[LAK on r2SCAN geometries] amorphous In-Zn oxide (In:Zn = 1:3), O atom (bonded to 1 In and 3 Zn; 3.78 Å from the defect) at interstitial H (charge +1; as a hydroxyl; nearest metals Zn at 2.3 Å, In at 2.7 Å, Zn at 2.7 Å, Zn at 2.8 Å and In at 2.8 Å) (remark: such values missed their lab check; a learned potential made the glass): quadrupole coupling C_Q of ¹⁷O = -1.41 MHz
[PBEsol on HSE06 geometries] zinc-blende SiGe, Vac_Si–Hᵢ pair, an ordered alloy, charge 0, spin 1/2, about Cs symmetry, nucleus: Ge with 3 Si at 2.39 to 2.40 Å, with the most spin (remark: the isotropic part lacks core polarization): isotropic ⁷³Ge hyperfine coupling a = -113 MHz, axial ⁷³Ge hyperfine coupling b (A∥ = a + 2b) = -14.6 MHz
[DFT-r2SCAN] Ni diffusion along the Σ5 (001) twist grain boundary in fcc Cu (remark: this method missed its lab check): migration barrier of the pair of substitutional Ni and a vacancy on Cu sites (along [310]) = 0.49 eV, migration barrier of the pair of substitutional Ni and a vacancy on Cu sites (along [-130]) = 0.50 eV
[DFT-r2SCAN] calcium interstitial in amorphous AlN, charge 0, mean over cells' lowest sites (remark: a learned potential made the glass): net spin moment = 0 μB
[DFT-HSE06] beta-Ga₂O₃ [C2/m, No. 12], point defect Hf_Ga, on the 4i site with 6 O neighbours at a mean 2.00 Å (remark: a further charge may be stable; this method missed its lab check): highest stable charge = 1 e, lowest stable charge = 0.00 e
[binary-encounter-Bethe (BEB) theory on Hartree-Fock orbitals with an ωB97M-V threshold] gaseous Hf(SH)4, name: tetrakis(sulfanyl)hafnium (remark: not checked against measurements; Hartree-Fock's electronic state may differ from DFT's): total electron-impact ionization cross section at 70 eV = 19.3 Å², total electron-impact ionization cross section at 100 eV = 18.1 Å², total electron-impact ionization cross section at 200 eV = 13.6 Å², total electron-impact ionization cross section at 500 eV = 7.68 Å², total electron-impact ionization cross section at 1000 eV = 4.58 Å²
[r2SCAN-D4//ωB97X-D3(BJ)] the gas-phase dissociative ionization e⁻ + InCl2(NEt2) → InCl2⁺ + NEt2 + 2 e⁻ (remark: not checked against measurements): thermochemical threshold energy at 0 K = 10.33 eV
[LAK on r2SCAN geometries] low-density non-crystalline InGaZnO₄ (mass density 5.24 g/cm³), In atom (with a share of the trapped electrons; neighbours O at 2.15, 2.26 and 2.30 Å; nearest metal In at 2.97 Å; 2.27 Å from the defect) at an O vacancy holding one H (charge -1; as H on metal; the missing O was bonded to 2 In and 2 Zn; nearest metals Zn at 2.1 Å, In at 2.2 Å, In at 2.3 Å, Zn at 2.3 Å and Ga at 3.4 Å) (remark: such values missed their lab check, which had only other elements; a learned potential made the glass; it may ionize in a larger cell; metals trap two of the electrons, and in HSE06 such forms are almost never as stable as charge +1; the sign means little, as η is near 1): quadrupole coupling C_Q of ¹¹⁵In = 358 MHz, field-gradient asymmetry η = 0.94
[ωB97X-D3(BJ)] gaseous NF2Br⁺, doublet, cation of: bromodifluoroamine: Hirshfeld charge on the N atom = 0.24 e, Hirshfeld charge on each F atom = 0.13 e, Hirshfeld charge on the Br atom = 0.50 e, Hirshfeld spin population on the N atom = 0.53, Hirshfeld spin population on each F atom = 0.12, Hirshfeld spin population on the Br atom = 0.23
[LAK + Landauer transport] fcc Ir(111) junction with an C areal density of 6.9 × 10¹⁸ m⁻² between the two Ir leads, listed from the bottom up, close-packed rows parallel, the two leads aligned (remark: the same calculation in r2SCAN missed its lab check on sharp joins of pure metals; an idealized interface): specific resistance = 0.677 fΩ m², mean electron reflection probability = 55.7 %, Landauer conductance per area = 0.8233 ×10¹⁵ S/m²
[ωB97X-D3(BJ)] gaseous GaH2(OtBu)⁻, doublet, anion of: (tert-butoxo)dihydridogallium: Hirshfeld spin population on the tert-butoxo ligand = 0.10
[DFT-PBEsol] a 5-atom Ta cluster on bare β-Mo2N(001), unreacted with the surface (remark: the same calculation in r2SCAN+rVV10 missed its lab check; rests on an intact structure that is metastable against reacting with the surface): energy of the heaped or upright form less the flat-lying form = -0.08 eV
[DFT-HSE06] CuAu-ordered GaAlAs2 [P-4m2], Co on Al's site, an ordered alloy: distance from the Co atom to its nearest neighbour, As (charge 0) = 2.40 Å, displacement of the Co atom from the lattice site (charge 0) = 0.01 Å, distance from the Co atom to its nearest neighbour, As (charge -1) = 2.42 Å, displacement of the Co atom from the lattice site (charge -1) = 0.01 Å
[RPBE//rev-vdW-DF2] HF adsorbed on Al/Co-terminated CoAl(110) (remark: the same calculation in rev-vdW-DF2 missed its lab check): adsorption energy (negative if bound) = -0.11 eV
[ωB97M-V//ωB97X-D3(BJ)] dissociation of TeO(OH)⁺ into TeO⁺ and OH in the gas phase (remark: not checked against measurements): dissociation energy at 0 K = 3.29 eV
[DFT-r2SCAN] cubic Si [Fd-3m, No. 227], Mg dopant on the Si lattice site at the Shockley partial with 30° between its line and Burgers vector, Burgers vector 1/6⟨112⟩, line along ⟨110⟩, glide plane (111), core structure: glide set, with its core atoms paired along the line, one defect per 15.4 Å of line: distance from Mg to its nearest atom (in the bulk, charge -1) = 2.51 Å, Löwdin charge of Mg (in the bulk, charge -1) = 1.37 e, Hirshfeld moment of Mg (in the bulk, charge -1) = 0.10 μB
[CCSD(T)//ωB97X-D3(BJ)] gas-phase dissociative ionization e⁻ + ZnH(NMe2) → Zn(NMe2)⁺ + H + 2 e⁻ (remark: not checked against measurements): thermochemical threshold energy at 0 K = 10.90 eV
[CCSD(T)//PBE0-D3(BJ)] gas-phase reaction HfCl2(OH)2 → HfCl(OH)2 + Cl (remark: not checked against measurements): bond dissociation enthalpy at 298 K = 509.3 kJ/mol
[non-spin-polarized r2SCAN+rVV10//rev-vdW-DF2] the reaction Al(CH3)* + H* → Al* + CH4* on IrAl(110) (remark: the same calculation in rev-vdW-DF2 missed its lab check; these minima needn't be the lowest): forward barrier from the local minimum just before the transition state = 1.978 eV, reverse barrier from the local minimum just after the transition state = 0.875 eV
[r2SCAN+rVV10] molybdenite (MoS₂) [P6₃/mmc, No. 194], point defect Rh_Mo: Bader charge of the Rh atom (defect charge -1) = 0.35 e, Bader charge of the Rh atom (defect charge -2) = 0.36 e
[r2SCAN+rVV10] POCl3 adsorbed on α-cristobalite SiO2(101) with 4.9 single silanols per nm², coverage 0.61 per nm², intact: shortest hydrogen bond (O-H···O, from the surface's H to the acceptor) = 1.89 Å, largest change in P-Cl bond length on adsorption = -0.019 Å, largest change in P-O bond length on adsorption = 0.016 Å
[RPBE + defect scattering theory] cubic Ag [Fm-3m, No. 225], point defect Nᵢ: residual resistivity in the dilute limit = 9.67 μΩ cm per at.%
[PBE0-D3(BJ)//ωB97X-D3(BJ)] gas-phase dissociative ionization e⁻ + AlEtCl2 → AlEtCl⁺ + Cl + 2 e⁻ (remark: not checked against measurements): thermochemical threshold energy at 0 K = 11.88 eV
[ωB97M-V//r2SCAN+rVV10] amorphous HfO₂ film surface with an areal OH density of 6.7/nm², reaction [C6H13S]* + HfCp(NMe2)3 → NMe2* + [C6H13S]Hf(C5H5)(NMe2)2 (HfCp(NMe2)3 = (cyclopentadienyl)tris(dimethylamido)hafnium) at a full inhibitor layer of hexanethiol (bound by HexSH + OH* → C6H13S* + H2O; 4.2 per nm²), 1.19 nm² cell (remark: not checked against measurements; a higher saddle may lie on the way; from a constrained structure, not a true saddle; one patch of a glass that a learned potential made): transition-state energy (relative to the separated reactants) = 1.82 eV, activation barrier (from the adsorbed state) = 2.63 eV